Computed values

GGA-PBE gives Li13Si3 (Pm-3m, cubic) a volume of 15.4 Å³ per atom.

r²SCAN+U+rVV10 gives NbMnI6 (R3, rhombohedral) a calculated band gap of 0.00 eV.